First-principles data

| crystal | symmetry | functional | result |
|---|---|---|---|
| rhombohedral BaMgTe2 | R3m | MACE-MPA-0 (machine-learned potential) | C44 18.77 GPa; Poisson's ratio (Voigt–Reuss–Hill average) 0.298; longitudinal wave velocity of the polycrystalline aggregate 3.509 km/s; transverse elastic wave velocity in the polycrystal 1.883 km/s; Debye characteristic temperature from elastic data 192.0 K |
| rhombohedral CaLiPdZn | R3m | PET-MAD-S 1.6 (machine-learned potential) | C44 17.52 GPa; Poisson's ratio (Voigt–Reuss–Hill average) 0.317; longitudinal wave velocity of the polycrystalline aggregate 3.990 km/s; transverse elastic wave velocity in the polycrystal 2.066 km/s; Debye characteristic temperature from elastic data 251.9 K |
| tetragonal O4PtS | I-4 | PET-MAD-S 1.6 (machine-learned potential) | C44 28.45 GPa; Poisson's ratio (Voigt–Reuss–Hill average) 0.244; longitudinal wave velocity of the polycrystalline aggregate 4.541 km/s; transverse elastic wave velocity in the polycrystal 2.643 km/s; Debye characteristic temperature from elastic data 380.0 K |
| tetragonal AgInLaMg4 | P4/mmm | PET-OMAD-S (machine-learned potential) | C44 30.10 GPa; highest Gamma-point phonon wavenumber of the calculated cell 243.7 cm-1; Poisson's ratio (Voigt–Reuss–Hill average) 0.252; longitudinal wave velocity of the polycrystalline aggregate 4.271 km/s; transverse elastic wave velocity in the polycrystal 2.459 km/s; Debye characteristic temperature from elastic data 280.6 K |
| trigonal ordered Mg0.5Cd0.25Zn0.25Te | P3m1 | PET-OMat-S (machine-learned potential) | C44 11.70 GPa; Poisson's ratio (Voigt–Reuss–Hill average) 0.328; longitudinal wave velocity of the polycrystalline aggregate 3.463 km/s; transverse elastic wave velocity in the polycrystal 1.752 km/s; Debye characteristic temperature from elastic data 180.9 K |
| Ba3Ag2Cd2As4 | P-3m1 | r2SCAN meta-GGA | C44 27.61 GPa; Poisson's ratio (Voigt–Reuss–Hill average) 0.244; longitudinal wave velocity of the polycrystalline aggregate 3.833 km/s; transverse elastic wave velocity in the polycrystal 2.230 km/s; Debye characteristic temperature from elastic data 243.1 K |
| Sr2AuP | Fm-3m | SOGGA | C44 26.39 GPa; Poisson's ratio (Voigt–Reuss–Hill average) 0.244; longitudinal wave velocity of the polycrystalline aggregate 3.777 km/s; transverse elastic wave velocity in the polycrystal 2.197 km/s; Debye characteristic temperature from elastic data 247.5 K |
| tetragonal ordered HgSn0.5Ge0.5As2 | I-4 | SevenNet-0 (machine-learned potential) | C44 13.84 GPa; Poisson's ratio (Voigt–Reuss–Hill average) 0.385; longitudinal wave velocity of the polycrystalline aggregate 3.087 km/s; transverse elastic wave velocity in the polycrystal 1.335 km/s; Debye characteristic temperature from elastic data 147.1 K |
| trigonal ordered Ba0.5Sr0.5CuAs | P-3m1 | MACE-MPA-0 (machine-learned potential) | C44 32.37 GPa; Poisson's ratio (Voigt–Reuss–Hill average) 0.215; longitudinal wave velocity of the polycrystalline aggregate 4.117 km/s; transverse elastic wave velocity in the polycrystal 2.482 km/s; Debye characteristic temperature from elastic data 282.4 K |
| ZnGa4P4S | R3m | PET-OMAD-S (machine-learned potential) | C44 38.13 GPa; Poisson's ratio (Voigt–Reuss–Hill average) 0.264; longitudinal wave velocity of the polycrystalline aggregate 5.692 km/s; transverse elastic wave velocity in the polycrystal 3.223 km/s; Debye characteristic temperature from elastic data 393.3 K |
| tetragonal Cu5SeZn | P4/mmm | SevenNet-l3i5 (machine-learned potential) | C44 29.43 GPa; Poisson's ratio (Voigt–Reuss–Hill average) 0.365; longitudinal wave velocity of the polycrystalline aggregate 4.181 km/s; transverse elastic wave velocity in the polycrystal 1.927 km/s; Debye characteristic temperature from elastic data 269.0 K |
| Sr3Ag2Mg2P4 | P-3m1 | PET-OMat-S (machine-learned potential) | C44 34.18 GPa; Poisson's ratio (Voigt–Reuss–Hill average) 0.231; longitudinal wave velocity of the polycrystalline aggregate 4.990 km/s; transverse elastic wave velocity in the polycrystal 2.953 km/s; Debye characteristic temperature from elastic data 339.0 K |
| trigonal N3Ti2Y | P-3m1 | PET-OMat-S (machine-learned potential) | C44 163.9 GPa; Poisson's ratio (Voigt–Reuss–Hill average) 0.227; longitudinal wave velocity of the polycrystalline aggregate 8.529 km/s; transverse elastic wave velocity in the polycrystal 5.071 km/s; Debye characteristic temperature from elastic data 751.0 K |
| rhombohedral CKO3 | R-3c | GGA-PBEsol | C44 7.59 GPa; Poisson's ratio (Voigt–Reuss–Hill average) 0.353; longitudinal wave velocity of the polycrystalline aggregate 3.614 km/s; transverse elastic wave velocity in the polycrystal 1.721 km/s; Debye characteristic temperature from elastic data 221.6 K |
| hexagonal AlAuCu6 | P-6m2 | PET-OMAD-S (machine-learned potential) | C44 39.16 GPa; Poisson's ratio (Voigt–Reuss–Hill average) 0.359; longitudinal wave velocity of the polycrystalline aggregate 4.539 km/s; transverse elastic wave velocity in the polycrystal 2.131 km/s; Debye characteristic temperature from elastic data 308.0 K |
| In2BAlAs4 | R3m | PET-OMAD-S (machine-learned potential) | C44 26.05 GPa; Poisson's ratio (Voigt–Reuss–Hill average) 0.312; empirical-model Hv 4.267 GPa; longitudinal wave velocity of the polycrystalline aggregate 4.502 km/s; transverse elastic wave velocity in the polycrystal 2.355 km/s; Debye characteristic temperature from elastic data 275.4 K |